Simulation summary

Within rSCAN, Cs4CdIn2Cl12 (R-3m) is found to have a mean electron mass of 0.37 electron masses.
dimercury difluoride (I4/mmm) was studied in rev-vdW-DF2, where its mean electron mass equals 0.42 electron masses.
SnGe4Si7 (P3m1) was studied in TASK (remark: doubtful: the gap is so narrow that the bands may be inverted), where its mean electron mass equals 0.28 electron masses.
caesium hydride (Pm-3m) (under biaxial strain of +2% in the (111) plane) was studied in DFT-r2SCAN, where its mean electron mass equals 0.42 electron masses.
Within HLE17, Cs6TaNbTe8 (P-43m) is found to have a mean electron mass of 1.43 electron masses.
Within DFT-r2SCAN, indium orthovanadate-V (under biaxial strain of +1.6% in the (001) plane) (remark: doubtful) is found to have a mean electron mass of 2.21 electron masses.
Within DFT-r2SCAN, Ag3TeSe3Br (R3m) is found to have a mean electron mass of 0.20 electron masses.
Within r²SCAN+rVV10, Cs3SO4F (P-43m) is found to have a mean electron mass of 0.46 electron masses.
C4H6N4O3Se2 (P-1) was studied in r²SCAN+rVV10, where its mean electron mass equals 2.61 electron masses.
Zn3SeTe2 (C222) (-1.5% biaxial strain in the (001) plane) was studied in DFT-PBEsol, where its mean electron mass equals 0.07 electron masses.
GaInO3 (P2/m) was studied in DFT-PBEsol, where its mean electron mass equals 0.23 electron masses.
Cd3Zn2Se4Te (R3m) was studied in DFT-r2SCAN, where its mean electron mass equals 0.09 electron masses.
Within optPBE-vdW, In2Al4As3P3 (P3m1) (+1.5% biaxial strain in the (0001) plane) (remark: doubtful) is found to have a mean electron mass of 0.10 electron masses.
Within TASK, Ge6SnSi3C6 (Pm) (under biaxial strain of +1% in the (001) plane) is found to have a mean electron mass of 0.26 electron masses.
CaMgZn2Se4 (Imm2) was studied in DFT-PBEsol, where its mean electron mass equals 0.16 electron masses.
Within N12, TlNbF8 (Amm2) is found to have a mean electron mass of 0.51 electron masses.